{"compound": "ordered Ga0.5Al0.5P", "space_group": "P-4m2", "method": "r²SCAN", "mass density [g/cc]": 3.23, "signed distance to the hull of all other phases (positive above) [meV per atom]": 4, "cohesive energy (E_coh) [eV per atom]": 3.94}
{"compound": "YGe2", "space_group": "Cmmm", "method": "r²SCAN", "mass density [g/cc]": 6.07, "signed distance to the hull of all other phases (positive above) [meV per atom]": 75, "cohesive energy (E_coh) [eV per atom]": 4.57, "density of states at the Fermi level [per eV per atom]": 0.28}
{"compound": "wurtzite CdSe", "space_group": "P63mc", "experiment": "density = 5.66 g/cm³ (cadmoselite, wurtzite type, X-ray density), cohesive energy = 108.8 kcal/mol (atomization energy per formula unit)", "method": "r2SCAN+rVV10", "mass density [g/cc]": 5.59, "signed distance to the hull of all other phases (positive above) [meV per atom]": -379, "cohesive energy (E_coh) [eV per atom]": 2.73}
{"compound": "YMn2GeC", "space_group": "Cmcm", "method": "r²SCAN", "mass density [g/cc]": 6.26, "signed distance to the hull of all other phases (positive above) [meV per atom]": 33, "cohesive energy (E_coh) [eV per atom]": 4.87, "density of states at the Fermi level [per eV per atom]": 0.46}
{"compound": "La2MgRu2", "space_group": "P4/mbm", "method": "r²SCAN", "mass density [g/cc]": 7.18, "signed distance to the hull of all other phases (positive above) [meV per atom]": 145, "cohesive energy (E_coh) [eV per atom]": 4.53, "density of states at the Fermi level [per eV per atom]": 0.72}
{"compound": "Ni2FeSe4", "space_group": "C2/m", "method": "r²SCAN", "mass density [g/cc]": 6.50, "signed distance to the hull of all other phases (positive above) [meV per atom]": 49, "cohesive energy (E_coh) [eV per atom]": 3.77, "density of states at the Fermi level [per eV per atom]": 0.43}
{"compound": "Pr2ScSi2", "space_group": "P4/mbm", "method": "r²SCAN", "mass density [g/cc]": 5.15, "signed distance to the hull of all other phases (positive above) [meV per atom]": -4, "density of states at the Fermi level [per eV per atom]": 0.61}
{"compound": "Sc4SbTe3", "space_group": "P63/mmc", "method": "r2SCAN+rVV10", "mass density [g/cc]": 5.61, "signed distance to the hull of all other phases (positive above) [meV per atom]": -3, "cohesive energy (E_coh) [eV per atom]": 4.72, "density of states at the Fermi level [per eV per atom]": 0.49}
{"compound": "BaAg2GeS4", "space_group": "I222", "system": "without spin polarization", "experiment": "BaAg2GeS4 (tetragonal, I-42m): density = 4.93 g/cm³ (calculated from X-ray cell)", "method": "r2SCAN+rVV10", "mass density [g/cc]": 4.93, "cohesive energy (E_coh) [eV per atom]": 4.05}
{"compound": "Mg2InTaO6", "space_group": "R3", "method": "r²SCAN", "mass density [g/cc]": 6.53, "signed distance to the hull of all other phases (positive above) [meV per atom]": 21, "cohesive energy (E_coh) [eV per atom]": 5.85}
{"compound": "monoclinic Sr2CaWO6", "method": "r2SCAN+U", "mass density [g/cc]": 5.93, "signed distance to the hull of all other phases (positive above) [meV per atom]": -40}
{"compound": "CuIn3P2Te2", "space_group": "P-4m2", "method": "r²SCAN", "mass density [g/cc]": 5.39, "signed distance to the hull of all other phases (positive above) [meV per atom]": 12, "cohesive energy (E_coh) [eV per atom]": 3.16}